Simulation summary

Q: What does MACE-MPA-0 (machine-learned potential) give for monoclinic Mg₆SnZnSe₈ (No. 12) (-2% biaxial strain in the (001) plane)?
A: The volume per atom is 21.1 Å^3/atom.

Q: What does PBEsol give for InAlN2 (P3m1)?
A: The volume per atom is 12.9 Å^3/atom.

Q: What does PET-OMAD-S (machine-learned potential) give for PbGeTi2O6 (P4/mmm) (at 10 GPa)?
A: The volume per atom is 11.1 Å^3/atom.

Task: estimate the PBEsol result for monoclinic ScGa₃O₆ (No. 8).
Answer: volume per atom 10.6 Å^3/atom

Task: estimate the MACE-MPA-0+D3(BJ) (machine-learned potential) result for trigonal In₂CrO₆ (No. 162) (+3% uniaxial strain along [0001]).
Answer: volume per atom 12.0 Å^3/atom

Task: estimate the LDA result for tetragonal Sc₃Ti₂N₃O₄ (No. 119).
Answer: volume per atom 10.8 Å^3/atom

Task: estimate the PBEsol result for tetragonal Fe₂CoNi (No. 123) (+1% biaxial strain in the (100) plane).
Answer: volume per atom 11.0 Å^3/atom

Task: estimate the PBEsol result for orthorhombic FeCoNi (No. 44).
Answer: volume per atom 10.7 Å^3/atom